the coherent interface of C54 TiSi2(001) with Al-terminated α-Al2O3(0001) (surface cells 1:1, twist θ = 0.1°, ε(Al2O3) = 0.4% and -0.2%, a < b < c) was studied in r²SCAN (remark: an idealized interface; a lower structure may exist; the interface was relaxed in a higher electronic state), where its shortest distance between silicon and aluminum atoms on opposite sides of the interface equals 2.51 Å, its shortest distance between silicon and oxygen atoms on opposite sides of the interface equals 2.80 Å, its shortest distance between titanium and aluminum atoms on opposite sides of the interface equals 2.86 Å and its shortest distance between titanium and oxygen atoms on opposite sides of the interface equals 2.15 Å.